DFT results

At the r²SCAN+rVV10 level, a Cl atom (bonded to Hf of the surface; accepting an H bond from O) of reacted SiMeCl3 (split into CH3Cl2Si (on Hf and O) and Cl (on Hf)) on hydroxylated monoclinic HfO2(-111), with 2.3 terminal OH and 2.3 bridging OH per nm² (coverage 0.76 per nm²) (remark: other products may be lower) shows a Cl(adsorbate)-Hf(surface) bond distance of 2.49 Å, a length of the hydrogen bond accepted from oxygen, measured between H and the acceptor of 2.29 Å and a z − z(top heavy atom of the adsorbate-free surface) of 0.9 Å.